Q: What does r2SCAN give for the 180° domain wall on (010) in polar orthorhombic (Pca21) Hf0.5Zr0.5O2 (with the tetragonal pattern reversed and the polar layers in register, which is locally Pbca, cations ordered in planes that alternate along c, at -3% biaxial strain across the polar axis) (remark: not checked against measurements)?
A: The ΔP across the domain wall (oxygen crossing the cation plane) is 131.4 μC cm⁻².